First-principles data

1. Ta2AuC (R-3m): r2SCAN meta-GGA spectral width of the indefinite-permittivity range 0.00 eV, ⟨ε_2^inter⟩ (800–2500 nm) 22